| Compound | Space group | System | Functional | Remark | Result |
|---|---|---|---|---|---|
| Ta-W compound TaW3 | P4/mmm | W-site Mo (next to 8 W), site fraction 1/24 | DFT-PBEsol | - | DOS within ~0.4 eV of E_F 0.403 states/eV per atom |
| Pd-In compound Pd2In | Pnma | - | DFT-HSE06 | - | DOS within ~0.4 eV of E_F 0.331 states/eV per atom |
| barium europium tantalum oxide (Ba2EuTaO6) | I4/m | - | DFT-r2SCAN | doubtful: the run may have ended in a false, metastable or unconverged electronic or spin state | DOS within ~0.4 eV of E_F 0.283 states/eV per atom; maximum spin magnetic moment on a single atom 6.038 μB |
| Au-In-Sn compound AuInSn | P63mc | - | DFT-PBEsol | - | DOS within ~0.4 eV of E_F 0.396 states/eV per atom |
| Fe-Pd compound FePd7 | Fm-3m | neutral missing Pd atom (next to 12 Pd), 32 atoms per supercell | N12 | - | DOS within ~0.4 eV of E_F 1.353 states/eV per atom; spin polarisation in the vicinity of the Fermi level -31.22 %; total spin magnetic moment of the cell 20.45 μB; maximum spin magnetic moment on a single atom 3.171 μB |
| niobium tungsten molybdenum carbide (Nb2W2Mo3C7) | P3m1 | C-site P (site 1 of 7), dopant: P, 4.76% | DFT-HSE06 | - | DOS within ~0.4 eV of E_F 0.252 states/eV per atom |
| Mg-Rh-Cu compound Mg5RhCu4 | P4/mmm | neutral antisite Mg on the Cu sublattice (14-fold site), 40 atoms per supercell | DFT-r2SCAN | - | DOS within ~0.4 eV of E_F 0.293 states/eV per atom |
| MoPAs | C2/m | P-site Se, site fraction 1/12 | r2SCAN+SOC | - | DOS within ~0.4 eV of E_F 0.306 states/eV per atom |
| Y-Sc-In compound Y5Sc4In4 | P-1 | Sc-site Zr, site fraction 1/8 | DFT-PBEsol | - | DOS within ~0.4 eV of E_F 1.086 states/eV per atom |
| Ca-Au-Ag-In compound Ca4AuAg2In | R-3m | Au-site Ga, site fraction 1/4 | DFT-PBEsol | - | DOS within ~0.4 eV of E_F 0.607 states/eV per atom |
| CaCrMnP2 | I-4m2 | - | MS-B86bl | - | DOS within ~0.4 eV of E_F 0.447 states/eV per atom; spin polarisation in the vicinity of the Fermi level -5.02 %; maximum spin magnetic moment on a single atom 1.817 μB |
| Sc-Hf-Rh-Zn compound ScHfRhZn | P4mm | Zn-site In, site fraction 1/8 | DFT-r2SCAN | - | DOS within ~0.4 eV of E_F 0.594 states/eV per atom |
| Sc-Cu compound ScCu5 | P6/mmm | Cu-site Ag (6-fold site), site fraction 1/30 | TASK | - | DOS within ~0.4 eV of E_F 0.489 states/eV per atom |
| TaNb3V2C3 | P3m1 | neutral C vacancy (next to 3 Ta and 3 V), 36-atom cell | DFT-r2SCAN | - | DOS within ~0.4 eV of E_F 0.594 states/eV per atom |
| lanthanum cobalt antimonide (LaCoSb2) | P4/nmm | neutral missing La atom, 32 atoms per supercell | DFT-r2SCAN | - | DOS within ~0.4 eV of E_F 0.527 states/eV per atom; spin polarisation in the vicinity of the Fermi level -18.25 %; maximum spin magnetic moment on a single atom 1.605 μB |
| Ti2PtNiCu2Al2 | P-4m2 | Mn substituting for Ti, 1 in 8 | DFT-r2SCAN | - | DOS within ~0.4 eV of E_F 0.454 states/eV per atom; spin polarisation in the vicinity of the Fermi level 3.45 %; total spin magnetic moment of the cell 3.208 μB; maximum spin magnetic moment on a single atom 3.945 μB |